{"compound": "Cs2P2SO5", "space_group": "Imm2", "method": "B1WC", "remark": "doubtful: it includes the strain energy of another functional's geometry", "energy of mixing from CsPS3 and CsPO3 in the Immm structure [meV/atom]": 38.66}